crystal; system; method; remark; nearest-neighbour Si_ads–Ru_surf distance [angstrom]; nearest-neighbour H_ads–Ru_surf distance [angstrom]; r_max(Si–H), adsorbate-internal bonds [angstrom]
SiH4(ads) on Si-precovered Ru(10-15) with an Si areal density of 5.9 × 10^14 cm⁻²; 1.35 nm² cell; rev-vdW-DF2; it may split as it lands; 2.43; 1.68; 1.87